DFT results

Calculations on CS2 [P42/mnm, tetragonal] with GW (G0W0@r2SCAN) yield a theoretical bandgap of 5.4 eV.
Calculations on C10H4Cl2N4Te4 [P21/c, monoclinic] with HSE06+D3 yield a theoretical bandgap of 1.6 eV.
With MS2, we obtain for V3Cr3RhGa [R3, rhombohedral] a theoretical bandgap of 0.0 eV.
Calculations on HgIn4P4Te [R3m, rhombohedral] with r2SCANh+SOC yield a theoretical bandgap of 0.3 eV.
With hybrid DFT (HSE06), we obtain for SnPAs2 [R3m] a theoretical bandgap of 0.0 eV.
With PBEsol+DMFT, we obtain for In3VO7 [R3m, rhombohedral] ((0001) in-plane biaxial strain of -1%) a theoretical bandgap of 4.2 eV.
Calculations on NaBaCdAs [P4/nmm, tetragonal] (at the lattice parameters of NaBaCdSb) with hybrid DFT (HSE06) yield a theoretical bandgap of 0.0 eV.
With HSE06+D3(BJ), we obtain for Sn5SSe5Te4 [P3m1, trigonal] ((0001) in-plane biaxial strain of -1%) a theoretical bandgap of 0.0 eV.
With hybrid DFT (HSE06), we obtain for Hf2Cu6C [Fm-3m, cubic] a theoretical bandgap of 0.0 eV.
With hybrid DFT (HSE06), we obtain for Zn4STe3 [R3m, rhombohedral] a theoretical bandgap of 1.4 eV.
Calculations on Mg6Te5Se [C2/m, monoclinic] with GLLB-SC yield a theoretical bandgap of 1.9 eV.
With DFT (r2SCAN), we obtain for K2NaTa3O9 [P-3m1, trigonal] (-2.4% biaxial strain in (0001), no Poisson relaxation) a theoretical bandgap of 2.7 eV.
With HSE03, we obtain for Co3Pt4Cu [P4/mmm, tetragonal] a theoretical bandgap of 0.0 eV.
With hybrid DFT (HSE06), we obtain for Ir5Sn2 [P4/mmm] a theoretical bandgap of 0.0 eV.
With mBEEF, we obtain for TaNbAs2P2 [Pm, monoclinic] a theoretical bandgap of 0.0 eV.
Calculations on Be2Mg3Se2Te3 [R3m, rhombohedral] ((0001) in-plane biaxial strain of +1%) with hybrid DFT (HSE06) yield a theoretical bandgap of 2.3 eV.
Calculations on Hf2Nb3AlN6 [Amm2, orthorhombic] with hybrid DFT (HSE06) yield a theoretical bandgap of 0.0 eV.
Calculations on In3Al2GaN5As [Cm, monoclinic] (-1.5% strain along [010], no Poisson relaxation) with MVS yield a theoretical bandgap of 0.0 eV.
With HSE06+D3(BJ), we obtain for C5H10N2O6 [P21, monoclinic] (at 6 GPa) a theoretical bandgap of 6.5 eV.
Calculations on UCo3 [R-3m, rhombohedral] ((0001) in-plane biaxial strain of +1.5%) with DFT-PBEsol yield a theoretical bandgap of 0.0 eV.
With hybrid DFT (HSE06), we obtain for MnNi5Ga6 [Immm, orthorhombic] ((001) in-plane biaxial strain of -2%) (remark: not the ground state; doubtful: it relaxed to a cell whose proportions differ from the given one's by over 8%) a theoretical bandgap of 0.0 eV.
Calculations on HfTiFe3Sb2 [Cm] (R3m order) with hybrid DFT (HSE06) yield a theoretical bandgap of 1.8 eV.
Calculations on α-CO [P213, cubic] (at 1 GPa) with rev-vdW-DF2 yield a theoretical bandgap of 5.5 eV.
Calculations on Sr2PtIn3Ga4 [P-4m2, tetragonal] with HISS yield a theoretical bandgap of 0.0 eV.